Computed values

| Formula | Case | Theory | Remark | ¹¹⁵In NMR quadrupolar coupling parameter C_Q [MHz] | Asymmetry parameter η of the electric field gradient tensor |
|---|---|---|---|---|---|
| amorphous InZnO_x (In/Zn = 5/1) | In atom (bonded to 6 O at 2.12 to 2.34 Å) (the highest in coupling of 3 such), quenched, defect-free, sample ID 4 | r²SCAN | such values missed their lab check, which had only other elements; a learned potential made the glass | 216 | 0.79 |